Computed values

At the rev-vdW-DF2//r2SCAN+rVV10 level, the reaction O-In(NMe2)2* + H2O → O-In(NMe2)(OH)* + HNMe2 (co-reactant's ligand exchange; following O-H* + In(NMe2)3 → O-In(NMe2)2* + HNMe2; the grafted In is bonded to one O and one OH of the surface) on amorphous InGaZnO4 with 6.9 OH per nm² (1.16 nm² cell) (remark: not checked against measurements; one patch of a glass that a learned potential made) shows an adsorption energy before reaction, E(adsorbed) − E(separated) of -0.64 eV, a reaction energy ΔE, separated reactants → separated products of 0.03 eV, a reaction energy ΔE, separated reactants → separated products, at the most favorable site found of -0.26 eV, a ΔE$_{rxn}$ from the separated reactants to the adsorbed products, prior to desorption of -1.28 eV and a desorption energy of the gas-phase product of 1.31 eV.